Computed values

Formula & Symmetry & Case & Functional & Remark & Result \\
\hline
NiPt$_{6}$Ge & #123 & - & DFT (PBE) & - & magnetic moment 0.00 μ_B/atom \\
InAl3P4 & Pm & at 1.5 GPa & GW (G0W0 from PBEsol) & - & calculated band-gap energy 2.23 eV \\
YAlN$_{2}$ & #123 & - & LAK & - & electron band mass 0.13 mₑ \\
Zn$_{4}$SSe$_{2}$Te & #25 & - & Stillinger-Weber (force field) & without LO-TO splitting & top zone-centre optical mode 428 cm^-1 \\
Pb$_{3}$Hf$_{3}$N$_{8}$ & #44 & using the Zr$_{3}$Hf$_{3}$N$_{8}$ cell parameters & DFT (PBE) & - & calculated direct band gap 0.332 eV \\
Sc$_{4}$HfZrO$_{10}$ & #38 & - & DFT (PBEsol) & - & formation energy -3.63 eV/atom \\
Fe$_{3}$Co$_{2}$Ni$_{7}$ & #25 & +3.6% (001) biaxial strain & DFT (PBEsol) & - & average volume per atom 10.9 A^3/atom \\
SnSi3O8 & C2/m & -1% biaxial strain in the (010) plane & HSE06@PBE & - & calculated band-gap energy 5.60 eV \\
InGaTe$_{2}$ & #23 & +1% uniaxial deformation along [100] & DFT (PBE) & - & a 7.055 Å; unit-cell parameter b 8.348 Å; cell parameter along the c axis 8.440 Å; ρ 5.876 g/cm³; nearest-neighbor distance averaged over all atoms 2.912 Å; minimum first-shell distance around Ga 2.692 Å \\
MnFePtCo$_{5}$ & #47 & +1% uniaxial deformation along [010] & DFT (PBEsol) & - & calculated band-gap energy 0.00 eV \\
MnFePt3Ni3 & P-4m2 & +3% biaxial strain in the (001) plane, other dimensions held & DFT (PBE) & - & magnetic moment 1.27 μ_B/atom \\
HfTi$_{3}$O$_{8}$ & #8 & +1.2% (001) biaxial strain & GFN1-xTB (tight binding) & - & calculated direct band gap 1.964 eV \\